Computed values

transition-state theory on rev-vdW-DF2//r²SCAN+rVV10 predicts that the reaction Ru(tmm)(CO)3 → Ru(tmm)(CO)2* + CO* (Ru(tmm)(CO)3 = tricarbonyl(trimethylenemethane)ruthenium) at a full inhibitor layer of butylamine (bound by BuNH2 → C4H10N* + ½ H2; 2.5 per nm²), less one molecule per cell, on bare Ru(0001) (1.57 nm² cell, gas at 10 Pa) (remark: not checked against measurements; with estimated vibrations) has a Arrhenius activation energy of the reaction from the adsorbed state (250 °C) of 0.17 eV, a log10 of the rate constant of the reaction from the adsorbed state in s⁻¹ (250 °C) of 11.5, a log10 of the reverse rate constant in s⁻¹ (250 °C) of 9.8 and a log10 of the forward rate per site in s⁻¹, ignoring the reverse reaction (250 °C) of 4.2.
transition-state theory on HSE06-D3(BJ)//r²SCAN+rVV10 gives the reaction O-H* + Mo(cht)(CO)3 → O-Mo(CO)3(cht·H)* (Mo(cht)(CO)3 = tricarbonyl(cycloheptatriene)molybdenum) at a full inhibitor layer of bis(dimethylamino)dimethylsilane (bound by SiMe2(NMe2)2 + H* → SiC4H12N* + C2H7N; 2.1 per nm²), less one molecule per cell, on amorphous SiO2 with 4.1 OH per nm² (1.45 nm² cell, gas at 10 Pa) (remark: not checked against measurements; a lower path may exist; one patch of a glass that a learned potential made; the reference layer relaxed to a lower form; the slab has a lower form; with estimated vibrations) a Arrhenius activation energy of the reaction from the adsorbed state (250 °C) of 1.52 eV, a log10 of the rate constant of the reaction from the adsorbed state in s⁻¹ (250 °C) of -2.1, a log10 of the reverse rate constant in s⁻¹ (250 °C) of 4.4 and a log10 of the forward rate per site in s⁻¹, ignoring the reverse reaction (250 °C) of -8.6.